Computed values

cesium molybdenum sulfide (Cs2MoS4) (space group #62) by r²SCAN+rVV10 → pressure coefficient of the band gap dE_g/dP -35.5 meV/GPa, calculated bandgap volume deformation potential αV 0.61 eV, calculated rate of change of the minimum vertical gap with the natural logarithm of volume 0.61 eV, bulk modulus −V(∂P/∂V) 17.1 GPa